Simulation summary

* hexagonal BN, [112̄0] axis strained by +3%, remaining dimensions unchanged: LDA energy relative to the unstrained cell 21.57 meV/atom, uniaxial stress, positive in tension 26.31 GPa
* In₂STe in Fmmm, +0.5% (001) biaxial strain: PBEsol energy relative to the unstrained cell 0.251 meV/atom, mean in-plane stress, positive in tension 0.293 GPa